Simulation summary

## TaMoNiAl(110) [F-43m], 6.5-Å-thick slab
r²SCAN+rVV10 results
workfunction: 4.60 eV

## SnPtS3Te [P3m1]
r²SCAN+rVV10 results
cell parameter a: 3.687 angstrom
lattice parameter c: 11.71 angstrom